HSEsol gives a sheet of Pt4SeS5Te2 a computed Eg of 0.7 eV.
PBE gives Li6MnCl8 (Fm-3m, no. 225) a volumetric mass density of 2.263 g/cm³, an average nearest-neighbor distance of 2.561 Å, an a of 10.37 Å and a Li–neighbour distance averaged over the 6 closest atoms of 2.594 Å.
PBE gives the rhombohedral Bi (10-11) surface (R-3m, no. 166) (15.1 Å thick film) a WF of 4.3 eV. In experiments on Bi (R-3m), the work function is 4.17 eV (contact potential).
HSE06@PBE gives the GeSi3 (0 0 1) surface (C2/m, no. 12) (hydrogen-terminated film, 13.4 Å thick) a computed Eg of 1.6 eV.
LDA gives ScAgBr4 (P2/m, no. 10) a computed Eg of 1.2 eV.
LDA predicts that the NbW (0 0 1) surface (P2_1/m, no. 11) (21.2 Å thick film) has an electronic DOS in a window of about ±0.2 eV centered on the Fermi energy of 0.749 states/eV per atom.
rSCAN predicts that the BiSbSe3 (0 1 0) surface (Cc, no. 9) (7.5 Å thick film) has an E_vac − E_CBM of 4.1 eV.
PET-OMat-S (machine-learned potential) predicts that Sc3In3Y2N8 (Pm, no. 6) has a formation energy per atom of -1.0 eV atom⁻¹.